DFT results

1. hexagonal CaSO4 (P6_422, #181), Ca-site Y, site fraction 1/6: DFT (r2SCAN) energy of substitution 2.2 eV
2. tetragonal NiAu3 (P4/mmm, #123), Au-site Cu (next to 12 Au), site fraction 1/24: DFT (r2SCAN) energy of substitution 0.0 eV
3. hexagonal Ni2Si (P-62m, #189), Si-site As (11-fold site), site fraction 1/9: DFT-PBEsol energy of substitution 1.0 eV
4. tetragonal YPdAs (P4/nmm, #129), As-site Sb, site fraction 1/8: MACE-MPA-0 (machine-learned potential) energy of substitution 0.4 eV